Calculated properties

compound & symmetry & system & method & cubic forces at classical thermal displacements percent of harmonic & four phonon percent of heat carrying phonons scattering & tunnelling percent of conductivity \\
\hline
Ni2P2Se3S3 & P1 & at 600 K & r²SCAN+rVV10 & 22 & 7 & 4 \\